compound  space group  functional  result
Pt<sub>3</sub>Cu<sub>2</sub>  P-3m1, trigonal  r2SCAN  volumetric mass density 15.86 g/cm3; nearest-neighbor distance averaged over all atoms 2.499 Å; lattice parameter a 4.122 Å; cell length c 5.069 Å; first-shell ⟨d⟩ at the Pt site 2.692 Å
SnNi<sub>4</sub>La  Cmmm, orthorhombic  PBEsol  volumetric mass density 8.787 g/cm3; nearest-neighbor distance averaged over all atoms 2.539 Å; lattice parameter a 5.144 Å; unit cell dimension b 8.829 Å; cell length c 4.097 Å; ⟨d⟩ from the La site to its 18 NNs 3.172 Å
SnTi<sub>3</sub>O<sub>8</sub>  Immm, orthorhombic  HSE06  volumetric mass density 5.032 g/cm3; nearest-neighbor distance averaged over all atoms 1.953 Å; lattice parameter a 6.013 Å; unit cell dimension b 6.542 Å; cell length c 6.548 Å; mean separation ⟨d⟩ between tin and its 6 closest neighbors 2.042 Å
Mo<sub>3</sub>Nb<sub>5</sub>  P4/mmm, tetragonal  r2SCAN  volumetric mass density 9.184 g/cm3; nearest-neighbor distance averaged over all atoms 2.775 Å; lattice parameter a 3.232 Å; cell length c 13.02 Å; first-shell ⟨d⟩ at the Nb site 2.977 Å
BaIrNiAu  R3m  r2SCAN  volumetric mass density 10.54 g/cm3; nearest-neighbor distance averaged over all atoms 2.674 Å; lattice parameter a 4.413 Å; cell length c 16.40 Å; ⟨d⟩ from the Au site to its 6 NNs 2.613 Å
AlAgAu<sub>2</sub>  Cmmm, orthorhombic  PBEsol  volumetric mass density 13.36 g/cm3; nearest-neighbor distance averaged over all atoms 2.796 Å; lattice parameter a 5.826 Å; cell length c 3.133 Å; ⟨d⟩ from the Al site to its 12 NNs 2.872 Å
HfMg5  Cmmm  r2SCAN  volumetric mass density 3.786 g/cm3; nearest-neighbor distance averaged over all atoms 3.051 Å; lattice parameter a 4.402 Å; unit cell dimension b 12.98 Å; cell length c 4.605 Å; ⟨d⟩ from the Mg site to its 12 NNs 3.146 Å
Ga4PAs3  I-42m  r2SCAN  volumetric mass density 5.025 g/cm3; nearest-neighbor distance averaged over all atoms 2.403 Å; lattice parameter a 5.611 Å; cell length c 11.22 Å; ⟨d⟩ from the Ga site to its 4 NNs 2.430 Å
AuSr<sub>2</sub>O<sub>2</sub>F  R-3m, rhombohedral  r2SCAN  volumetric mass density 6.107 g/cm3; nearest-neighbor distance averaged over all atoms 2.264 Å; lattice parameter a 4.006 Å; cell length c 24.84 Å; ⟨d⟩ from the F site to its 12 NNs 2.964 Å
Ir<sub>2</sub>LaCa  Fm-3m, cubic  r2SCAN  volumetric mass density 11.00 g/cm3; nearest-neighbor distance averaged over all atoms 3.023 Å; lattice parameter a 6.981 Å; ⟨d⟩ from the Ir site to its 8 NNs 3.023 Å
Ga<sub>3</sub>TiN<sub>4</sub>  Pm-3m, cubic  r2SCAN  volumetric mass density 6.713 g/cm3; nearest-neighbor distance averaged over all atoms 2.131 Å; lattice parameter a 4.262 Å; mean separation ⟨d⟩ between gallium and its 6 closest neighbors 2.131 Å; mean separation ⟨d⟩ between titanium and its 6 closest neighbors 2.131 Å
W<sub>2</sub>V<sub>2</sub>C<sub>3</sub>  Imm2, orthorhombic  r2SCAN  volumetric mass density 11.23 g/cm3; nearest-neighbor distance averaged over all atoms 2.034 Å; lattice parameter a 4.208 Å; unit cell dimension b 4.247 Å; cell length c 8.369 Å; first-shell ⟨d⟩ at the V site 2.082 Å
ordered SiSe<sub>0.5</sub>S<sub>1.5</sub>  C2, monoclinic  r2SCAN  volumetric mass density 2.742 g/cm3; nearest-neighbor distance averaged over all atoms 2.162 Å; lattice parameter a 10.36 Å; unit cell dimension b 5.587 Å; cell length c 5.697 Å; lattice parameter β (conventional cell) 121.8 deg
ordered Cs<sub>0.5</sub>Na<sub>0.5</sub>C  Pmmn, orthorhombic  r2SCAN  volumetric mass density 3.186 g/cm3; nearest-neighbor distance averaged over all atoms 2.125 Å; lattice parameter a 4.560 Å; unit cell dimension b 5.551 Å; cell length c 7.408 Å; mean separation ⟨d⟩ between cesium and its 10 closest neighbors 3.502 Å
Mg<sub>2</sub>SiGeSe<sub>6</sub>  R3, rhombohedral  r2SCAN  volumetric mass density 4.726 g/cm3; nearest-neighbor distance averaged over all atoms 2.516 Å; lattice parameter a 6.485 Å; cell length c 18.03 Å; ⟨d⟩ from the Si site to its 6 NNs 2.474 Å
AlAuS<sub>2</sub>  I4/mcm, tetragonal  r2SCAN  volumetric mass density 6.135 g/cm3; nearest-neighbor distance averaged over all atoms 2.376 Å; lattice parameter a 7.204 Å; cell length c 6.009 Å; ⟨d⟩ from the Au site to its 6 NNs 2.790 Å